formula  symmetry  functional  mean atomic volume [Å3/atom]
K3GaH6  Fm-3m  DFT-PBEsol  15.0
AlBiNi$_{2}$Ti$_{2}$  I-42d  SOGGA  16.5
Hf$_{3}$Se$_{8}$Ti  P1  DFT-PBEsol  21.5
GaLa$_{5}$Se$_{4}$  I4/m  MACE-MPA-0 (machine-learned potential)  29.0
AlCuNSr  P4/nmm  DFT-r2SCAN  17.2
BaMgO$_{8}$Ru$_{2}$  I-4  DFT-PBEsol  13.5
Zr2Fe3Si  P63/mmc  MACE-MPA-0 (machine-learned potential)  14.4
Ba6MgPbO2  Fm-3m  r2SCAN+D3(BJ)  33.3
MoTi$_{5}$  Cmmm  DFT-HSE06  16.9
Sc8SnBi3  I4mm  MACE-MPA-0 (machine-learned potential)  24.5
AsBiLi$_{6}$  Amm2  vdW-DF  19.5
S$_{3}$SeSnTi  Pm  r2SCAN+D3(BJ)  22.1
Ag$_{5}$Au$_{6}$Sn  C2/m  DFT-PBEsol  17.3
LaO$_{8}$ScTa$_{2}$  P2  DFT-r2SCAN  12.8
FeLa$_{3}$MnO$_{14}$Sb$_{3}$  R-3m  SevenNet-0 (machine-learned potential)  13.7
Al$_{2}$CoCu$_{2}$PtTa$_{2}$  P-4m2  DFT-r2SCAN  14.1